First-principles data

- reaction Ir(C2H4)2(Cp)* → Ir(cyclo[CCHCHCHCH])(C2H4)2* + H* on Ir(111) precovered with 1.9 (Cp) per nm², surface cell area 1.61 nm²: optB88-vdW//rev-vdW-DF2 (remark: the same calculation in rev-vdW-DF2 missed its lab check on clean surfaces' barriers; the layer has a lower arrangement that the search missed; the barrier may be too high, as the path starts above the reactants' lowest state; any barrier to entering the layer is left out) E_TS relative to the gas-phase reactant -0.67 eV
- reaction Rh(cod)(Cp)* → Rh(cyclo[CH2CH2CHCHCH2CHCHCH])(Cp)* + H* on Rh(211) precovered with 11.2 H per nm², 1.78 nm² cell, cod: 1,5-cyclooctadiene: r2SCAN+rVV10//rev-vdW-DF2 (remark: the same calculation in rev-vdW-DF2 missed its lab check on clean surfaces' barriers; the barrier may be too high, as the path starts above the reactants' lowest state; the slab's lower magnetic state isn't used) E_TS relative to the gas-phase reactant -2.50 eV, TS energy shift, covered minus clean surface, gas-referenced 0.82 eV
- N2H4* dissociation to NH2NH* + H* on CO/Mo(110) with 7.1 CO species/nm², surface cell area 1.12 nm²: optB88-vdW//rev-vdW-DF2 (remark: the same calculation in rev-vdW-DF2 missed its lab check on clean surfaces' barriers; any barrier to entering the layer is left out) E_TS relative to the gas-phase reactant -1.31 eV
- reaction N2H4* → 2 NH2* on Ru(10-15) precovered with 1.2 chd per nm², 1.69 nm² cell, chd: 1,3-cyclohexadiene: RPBE//rev-vdW-DF2 (remark: any barrier to entering the layer is left out) E_TS relative to the gas-phase reactant -0.60 eV
- Al(CH3)2Cl* → Al(CH3)Cl* + CH3* over NiAl(110) terminated by Al and Ni, CO precoverage 8.5 nm⁻², surface cell area 0.94 nm²: RPBE//rev-vdW-DF2 (remark: the barrier may be too high, as the path starts above the reactants' lowest state; any barrier to entering the layer is left out) E_TS relative to the gas-phase reactant 1.91 eV
- MoBr4* → MoBr3* + Br* on Cl-precovered, Si-terminated tetragonal MoSi2(112) (8.1 Cl/nm²), surface cell area 1.24 nm²: r2SCAN+rVV10//rev-vdW-DF2 (remark: the same calculation in rev-vdW-DF2 missed its lab check on clean surfaces' barriers; the layer has a lower arrangement that the search missed; the saddle has no imaginary mode on a rigid slab; the surface itself rearranges; the layer rearranges into a higher form than its reference, and a lower one may exist; may include a further rebuilding of the surface) E_TS relative to the gas-phase reactant 1.10 eV
- WCl6* → WCl5* + Cl* over Si-terminated tetragonal WSi2(112) in the presence of 4.8 CH3 per nm², surface cell area 1.24 nm²: r2SCAN+rVV10//rev-vdW-DF2 (remark: the same calculation in rev-vdW-DF2 missed its lab check on clean surfaces' barriers; the barrier may be too high, as the path starts above the reactants' lowest state; the layer rearranges into a higher form than its reference, and a lower one may exist; any barrier to entering the layer is left out) E_TS relative to the gas-phase reactant -0.41 eV
- elementary step MoF5* → MoF4* + F* on Mo3Si(110) (Si termination) with CH3 pre-adsorbed at 5.9 per nm², surface cell area 1.35 nm²: optB88-vdW//rev-vdW-DF2 (remark: the same calculation in rev-vdW-DF2 missed its lab check on clean surfaces' barriers; the surface itself rearranges; the layer rearranges into a higher form than its reference, and a lower one may exist; further bonds break past the saddle) E_TS relative to the gas-phase reactant -1.77 eV, TS energy shift, covered minus clean surface, gas-referenced 0.93 eV
- reaction Cu(dmap)2* → Cu(CH3N(CH3)CH2CH(CH2)O)(dmap)* + H* on Al-terminated θ-CuAl2(001) precovered with 1.6 dmap per nm², 1.83 nm² cell, dmap: 1-dimethylamino-2-propoxide: RPBE//rev-vdW-DF2 (remark: the surface itself rearranges; the layer rearranges into a higher form than its reference, and a lower one may exist) E_TS relative to the gas-phase reactant 1.15 eV
- the reaction Si3H8* → SiH3SiH2* + SiH3* on Ru/Si-terminated CsCl-type RuSi(110) precovered with 7.2 Cl per nm², 0.97 nm² cell: r2SCAN+rVV10//rev-vdW-DF2 (remark: the same calculation in rev-vdW-DF2 missed its lab check on clean surfaces' barriers; the surface itself rearranges; the layer rearranges into a higher form than its reference, and a lower one may exist; any barrier to entering the layer is left out; only an estimate, as no saddle converged) E_TS relative to the gas-phase reactant -1.55 eV
- Al(C5H5)Cl2* → AlCl2* + C5H5* over Al/Ru-terminated RuAl(110): RPBE//rev-vdW-DF2 E_TS relative to the gas-phase reactant -1.17 eV
- RhCl3* → RhCl2* + Cl* on Si-terminated RhSi(011) (MnP type, b < a < c) with 8.2 I nm⁻² preadsorbed, surface cell area 1.58 nm²: rev-vdW-DF2 (remark: this method missed its lab check on clean surfaces' barriers; the saddle has no imaginary mode on a rigid slab) E_TS relative to the gas-phase reactant -2.12 eV, TS energy shift, covered minus clean surface, gas-referenced 2.29 eV
- cleavage of SiH3CH3* into SiH2CH3* + H* on a CoSi2(111) slab terminated by Si and pre-covered by 3.4 acac per nm², 1.49 nm² cell, acac: acetylacetonate: r2SCAN+rVV10//rev-vdW-DF2 (remark: the same calculation in rev-vdW-DF2 missed its lab check on clean surfaces' barriers; the layer has a lower arrangement that the search missed) E_TS relative to the gas-phase reactant 0.40 eV
- elementary step *SiH3CH3 → *SiH2CH3 + *H on Si-terminated C54-TiSi2(111) in the presence of 1.7 preadsorbed C6H6 per nm², surface cell area 1.82 nm²: rev-vdW-DF2 (remark: this method missed its lab check on clean surfaces' barriers; any barrier to entering the layer is left out) E_TS relative to the gas-phase reactant -0.41 eV